Simulation summary

| crystal | symmetry | theory | remark | mixing enthalpy with respect to P4/mmm V2MoNi and P4/mmm V2WNi [meV per atom] |
|---|---|---|---|---|
| ordered V2Mo0.25W0.75Ni | I4/mmm | BEEF-vdW | doubtful: it includes the strain energy of another functional's geometry | 0.085 |
| ordered V2Mo0.75W0.25Ni | I4/mmm | r2SCAN+rVV10 | doubtful: the cell and its end members may not have kept one structure | 0.116 |